We ran r2SCAN+rVV10 on a surface Si atom (bonded to F and 2 Si, and to F of the adsorbate; 1.5 Å below the adsorbate-free surface's top heavy atom) beside reacted hexafluorobutadiene (split into C4F5 (on Si) and F (on Si)) on Si(100)-(2×1) with two F atoms per dimer, one at each end (coverage 0.85 per nm²) (remark: other products may be lower) and found that its bond length Si-F is 1.60 Å, its shortest bond length Si-Si is 2.33 Å, its longest bond length Si-Si is 2.35 Å and its bond length Si-F (to the adsorbate) is 1.59 Å.